Calculated properties

GW (G₀W₀@PBE) run on WMo3S5Se3 (Pm) finished: calculated bandgap = 1.1 eV
GW (G₀W₀@PBE) run on cubic scandium fluoride finished: calculated bandgap = 11.0 eV
PBE0@PBE run on Ca2CdSnCl8 (P4mm), under an applied pressure of 3 GPa finished: calculated bandgap = 3.4 eV
DFT-PBEsol run on In2SeS, atomically thin sheet finished: calculated bandgap = 1.8 eV